Calculated properties

| Crystal | Space group | System | Functional | Remark | Result |
|---|---|---|---|---|---|
| polar dissociation of an isolated SnFCl3 molecule to SnCl3⁺ and F⁻ by electron impact | - | - | PBE0-D3(BJ)//ωB97X-D3(BJ) | not checked against measurements | thermochemical threshold energy at 0 K 9.89 eV |
| one In atom on free-standing pristine monolayer GaS | - | - | r2SCAN+rVV10 | this method missed its lab check | binding energy (at its deepest site, against the free atom, positive if bound) 0.80 eV; energy relative to the free atom (at the transition state for passing through) 2.12 eV; energy relative to bulk In (at its deepest site) 1.85 eV; energy relative to bulk In (at the transition state for passing through) 4.76 eV |
| Wulff shape of polar orthorhombic (Pca21) Hf0.5Zr0.5O2 | - | polar axis c, with water at a chemical potential of -1.0 eV from a free molecule's energy at 0 K, built from the faces (001), (010), (011), (100), (101), (110), (111) | r2SCAN+rVV10 | not checked against measurements | area share of the (101) faces 6 % |
| a-In-Zn-O (cation ratio In:Zn = 1:1) | - | In atom (neighbours O at 2.02, 2.12, 2.13, 2.17 and 2.23 Å; nearest metal In at 3.22 Å; 2.8 Å from the defect) at interstitial H (charge +1; as a hydroxyl; nearest metals In at 2.6 Å, In at 2.6 Å, In at 2.7 Å, In at 2.8 Å and In at 2.8 Å) | HSE06 on r2SCAN geometries | such values missed their lab check, which had only other elements; a learned potential made the glass; includes a lasting rearrangement of the glass | quadrupole coupling C_Q of ¹¹⁵In -210 MHz; field-gradient asymmetry η 0.21 |
| Mg_Ir defect 0.8 Å beneath the Si-terminated (011) surface of IrSi | - | lattice constants ordered b < a < c, magnesium displaced from the site upon relaxation | BEEF-vdW on rescaled rev-vdW-DF2 geometries | the same calculation in rev-vdW-DF2 missed its lab check on pure metals | substitution energy (Mg taken from solid Mg, Ir returned to solid Ir) 0.36 eV; segregation energy (from the like site 3.5 Å deep, negative if this site is favored) -0.40 eV |
| isolated slab with 8 metal-atom layers built from bulk ferroelectric Pca21 HfO2 in the (101) orientation | - | polar c axis, 1×2 supercell, 3 OH⁻ adsorbed on the positive surface and as many H⁺ on the negative surface per 73 Å² cell | r2SCAN+rVV10 | not checked against measurements; includes the effect of the field from its faces' net charge | excess energy per surface area (mean of both faces, relative to the crystal and free H2O at 0 K) 1.407 J/m²; energy relative to the bulk monoclinic (P21/c) phase and free H2O at 0 K 444.2 meV per cation; energy change from the bare film (per pair of charges put on the faces, taking up H2O, negative if favorable) -2.917 eV |
| Mo Σ7 (321)[-111] symmetric tilt GB (bcc) containing Ru | - | substitutional at a Mo site 2.3 Å from the GB plane, one solute per 0.93 nm² | r2SCAN | this method missed its lab check | segregation energy from a substitutional site in bulk Mo (negative if bound) -0.21 eV |
| HCN adsorbed on Ru(0001) precovered with 5.9 N per nm² | - | 1.02 nm² cell | optB88-vdW//rev-vdW-DF2 | the same calculation in rev-vdW-DF2 missed its lab check on clean surfaces | adsorption energy (negative if bound) -1.06 eV; change in adsorption energy from the clean surface (positive if weaker) 0.80 eV |
| gas-phase reaction SrBr2 → SrBr + Br | - | - | a collision-limit estimate on ωB97M-V//PBE0-D3(BJ) | not checked against measurements | log10 of an upper bound on the high-pressure rate constant in s⁻¹ (200 °C) -30.5; log10 of an upper bound on the high-pressure rate constant in s⁻¹ (300 °C) -22.5; log10 of an upper bound on the high-pressure rate constant in s⁻¹ (400 °C) -16.8 |
| bare Ru(0001) against SiOCH (modelled by methylated amorphous SiO2 with 2.8 Si-CH3 and 1.4 OH per nm²) | - | initial uptake of (1-ethyl-1,4-cyclohexadiene)(ethylbenzene)ruthenium after the inhibitor (dimethylamino)trimethylsilane (100 Pa; a layer with a one-molecule gap in each cell wherever it stays, which leaves SiOCH with none), partial pressure of the precursor: 10 Pa | transition-state theory on optB88-vdW//r2SCAN+rVV10 (no better than guessing on published processes) | r2SCAN+rVV10 missed its lab check on sticking probabilities; first steps on ideal surfaces, not a film's selectivity; one patch of a glass that a learned potential made; the limits are for a further step that takes 1 s or no time; the slab may have a lower form; this approach missed its lab check on selectivity; uptake on Ru(0001) may be too high; uptake on SiOCH may be too low | lower limit of log10 of the uptake rate on Ru(0001) over that on SiOCH (150 °C) 8.7; lower limit of log10 of the uptake rate on Ru(0001) over that on SiOCH (250 °C) 7.1; lower limit of log10 of the uptake rate on Ru(0001) over that on SiOCH (350 °C) 4.0; upper limit of log10 of the uptake rate on Ru(0001) over that on SiOCH (150 °C) 10.7; upper limit of log10 of the uptake rate on Ru(0001) over that on SiOCH (250 °C) 12.4; upper limit of log10 of the uptake rate on Ru(0001) over that on SiOCH (350 °C) 12.8 |
| amorphous In-Ga-Zn-O (In:Ga:Zn = 10:1:1) | - | O atom (bonded to 3 In; 4.00 Å from the defect) at an O vacancy (charge 0; the missing O was bonded to 2 In and 1 Ga; nearest metals Ga at 1.8 Å, In at 2.1 Å, In at 2.6 Å, In at 3.1 Å and In at 3.2 Å) | HSE06 on r2SCAN geometries | such values missed their lab check; a learned potential made the glass; it may ionize in a larger cell; the sign means little, as η is near 1 | quadrupole coupling C_Q of ¹⁷O 3.06 MHz |
| Al3Sc (332) | - | L12 structure, unreconstructed, vicinal to (111), lowest-energy edge termination in PBEsol at midway chemical potentials, whose least coordinated atom is Al with 7 neighbours, with 0.33 fewer Sc atoms per period than the crystal and its terraces would have | PBEsol | not checked against measurements | work function 4.2 eV |
| yttrium substituted on the hafnium site at the 180° domain wall on (010) in ferroelectric Pca2_1 Hf0.5Zr0.5O2 | - | with the tetragonal pattern kept and the polar layers in register, cations ordered in planes that alternate along c, at +1% biaxial strain across the polar axis, charge -1, defect at (0, 0, 0) of the non-polar parent's cell, one defect per 53 Å² of wall, wall moving with oxygen staying in its cation tetrahedron | LDA on r2SCAN+rVV10 geometries | not checked against measurements; uncorrected for its images' field, which can attract the wall | highest overall climb for the wall to pass the defect (easier direction) 0.302 eV; highest overall climb for the wall to pass the defect (harder direction) 0.399 eV |
| N dangling bond bonded to three Ga, close to the interface of Si3N4 on polar GaN faces | - | 0.8 Å into the GaN from interface 2, the N face, (000-1), of GaN against Si3N4, total charge 0, reaction: N-H + H′2 → N-H′ + HH′ | HISS | one path at one site in one model; an end point may not be fully relaxed; more than one step, with one saddle converged; not checked against measurements | reverse barrier 1.06 eV |
| bixbyite In2O3 | Ia-3 | P at the In position, charge +2, on the In site with 6 O at 2.13 to 2.23 Å, atom: In with 6 O at 2.08 to 2.60 Å, 3.8 Å from the defect | HSE06 ΔSCF on r2SCAN geometries | such values missed their lab check, which had only other elements | core-level In 3d binding-energy shift (relative to the same site in the perfect crystal) 1.00 eV; core-level In 3d binding-energy shift (relative to the mean over In's sites in the perfect crystal) 1.02 eV |
| process WOS(g) + e⁻ → WS(g) + O⁺(g) + 2e⁻ | - | - | B2GP-PLYP-D3(BJ)//ωB97X-D3(BJ) | not checked against measurements; a ground state's spin is unsure; spin-contaminated | thermochemical threshold energy at 0 K 20.86 eV |
| MgO | Fm-3m | C at the Mg position | DD-RSH-CAM | a charge may not be stable | lowest stable charge -4 e |
| W(110) (clean surface) | - | reaction [C4H11O3Si]H* + HfCl4 → [C4H11O3Si]HfCl3* + HCl at a full inhibitor layer of butyltrihydroxysilane (bound by Si(nBu)(OH)3 → SiC4H11O3* + ½ H2; 5.4 per nm²), 10 Pa gas pressure, 1.48 nm² cell | transition-state theory on r2SCAN+rVV10 | not checked against measurements; a product has no bond to the surface, and might desorb; from a constrained structure, not a true saddle; the separated products may be too high; with estimated vibrations | log10 of the net rate per site in s⁻¹, ignoring competing reactions (150 °C) -19.9; log10 of the net rate per site in s⁻¹, ignoring competing reactions (250 °C) -16.4; log10 of the net rate per site in s⁻¹, ignoring competing reactions (350 °C) -13.9 |
| InGaZnO4 | P2/m | complex formed by the O self-interstitial and antisite Ga on the Zn sublattice, Ga and Zn ordered in rows, charge -1, on the O site with 2 Ga at 1.89 to 1.90 Å and 2 Zn at 1.99 to 2.34 Å, atom: Ga with 6 O at 1.82 to 2.30 Å, part of the defect | r2SCAN | - | Bader charge of Ga (ground state) 1.99 e; change in the Bader charge of Ga (from the perfect crystal) 0.06 e |
| Cu(111) with 1.1 H per nm² on its terrace | - | etch step *Cu + *H → CuH(g) (the Cu is an adatom, and takes H from the terrace), 0.88 nm² cell | r2SCAN+rVV10 | not checked against measurements; the product is barely a minimum | reaction energy (to the adsorbed products, before desorption) 0.21 eV; desorption energy of the gaseous product 2.64 eV |
| Ir(C2H4) adsorbed on the Ir (111) facet | - | - | optB88-vdW//rev-vdW-DF2 | the same calculation in rev-vdW-DF2 missed its lab check | formation energy (against Ir(s), CH4(g) and H2(g)) 2.04 eV |
| amorphous In-Ga-Zn-O (In:Ga:Zn = 2:1:1) | - | O atom (bonded to 3 In and 1 Zn; 3.88 Å from the defect) at an O vacancy (charge +2; the missing O was bonded to 2 In and 2 Zn; nearest metals Zn at 2.2 Å, Zn at 2.4 Å, In at 2.5 Å, In at 2.7 Å and Ga at 2.9 Å) | LAK on r2SCAN geometries | such values missed their lab check; a learned potential made the glass; includes a lasting rearrangement of the glass | quadrupole coupling C_Q of ¹⁷O 1.53 MHz |
| β-Si3N4 | P6_3/m | Sb at the Si position, Q = 0, S = 1/2, point group ~Cs | PBEsol on HSE06 geometries | this charge is never the stable one | net spin on all the N atoms 0.61 electrons; net spin on all the Sb atoms 0.30 electrons; net spin on all the Si atoms 0.08 electrons |
| GaMe3 adsorbed on GaN(0001), with OH on three in four of the top Ga atoms and H2O on the rest | - | non-dissociative adsorption, θ = 0.95 nm⁻² | ωB97M-V//r2SCAN+rVV10 | not checked against measurements; the slab has an unscreened polarization field; the surface is metastable, as it has a lower form; a bond of the surface opens | adsorption energy (negative if bound) -0.83 eV |